Computed values

hexagonal Lu₂Fe₁₂P₇ [P6̄]; DFT-r2SCAN; Fermi-level DOS projected onto Lu 5d orbitals (per eV per Lu atom) 0.27; Fermi-level DOS projected onto Lu 4f orbitals (per eV per Lu atom) 0.004; Fermi-level DOS projected onto Fe 3d orbitals (per eV per Fe atom) 0.76; Fermi-level DOS projected onto P 3p orbitals (per eV per P atom) 0.098